DFT results

| crystal | symmetry | case | functional | remark | ⁹¹Zr quadrupole coupling constant CQ [MHz] | EFG asymmetry parameter η |
|---|---|---|---|---|---|---|
| monoclinic ZrO2 | P2_1/c | tungsten dopant on a zirconium site (WZr), charge 0, spin 1, about C1 symmetry, nucleus: Zr with 7 O at 2.06 to 2.26 Å, 3.45 Å from the atom with the most spin | HSE | not checked against measurements | -22.5 | 0.29 |